{"formula": "α-quartz SiO2", "sg": "P3221", "case": "N on O's site next to interstitial F, charge +1, spin 1/2, about C1 symmetry, nucleus: Si with 3 O at 1.58 Å and 1 N at 1.84 Å, 1.84 Å from the atom with the most spin", "xc": "hybrid DFT (HSE06)", "remark": "the isotropic part lacks core polarization", "principal ²⁹Si hyperfine value (smallest in size) [MHz]": 24.5, "principal ²⁹Si hyperfine value (middle in size) [MHz]": 24.8, "principal ²⁹Si hyperfine value (largest in size) [MHz]": 25.5}
{"formula": "diamond cubic Si", "sg": "Fd-3m", "case": "As on Si's site next to Pt on Si's site, charge -1, spin 1, about C3v symmetry, nucleus: Si with 4 Si at 2.36 Å, 7.69 Å from the atom with the most spin, mean of 6 alike", "xc": "hybrid DFT (HSE06)", "remark": "the ground state is unsure; sensitive to the k-mesh; rough, as it's sensitive to the k-mesh; the isotropic part lacks core polarization", "principal ²⁹Si hyperfine value (smallest in size) [MHz]": -3.43, "principal ²⁹Si hyperfine value (middle in size) [MHz]": -3.52, "principal ²⁹Si hyperfine value (largest in size) [MHz]": -5.87}
{"formula": "4H-silicon carbide", "sg": "P6_3mc", "case": "F incorporated on the C sublattice (FC), 4H polytype, charge +2, spin 1/2, on the quasi-cubic site of C, about Cs symmetry, nucleus: Si with 4 C at 1.88 to 1.92 Å, 2.9 Å from the atom with the most spin, mean of 2 alike", "xc": "hybrid DFT (HSE06)", "remark": "this charge is never the stable one; the isotropic part lacks core polarization", "principal ²⁹Si hyperfine value (smallest in size) [MHz]": -15.6, "principal ²⁹Si hyperfine value (middle in size) [MHz]": -16.0, "principal ²⁹Si hyperfine value (largest in size) [MHz]": -18.1}
{"formula": "β-silicon nitride", "case": "Sb incorporated on the N sublattice (SbN), charge -1, spin 1/2, on the N site with 3 Si at a mean 1.74 Å, about Cs symmetry, nucleus: Si with 3 N at 1.76 to 1.83 Å and 1 Sb at 2.36 Å, with the most spin", "xc": "hybrid DFT (HSE06)", "remark": "this charge is never the stable one; the isotropic part lacks core polarization", "principal ²⁹Si hyperfine value (smallest in size) [MHz]": -438, "principal ²⁹Si hyperfine value (middle in size) [MHz]": -445, "principal ²⁹Si hyperfine value (largest in size) [MHz]": -536}